Calculated properties

1. SiP (silicon phosphide) (space group R3m, rhombohedral), two-dimensional crystal, 1 layer: PBEsol+D3(BJ) cleaving energy 0.58 J/m^2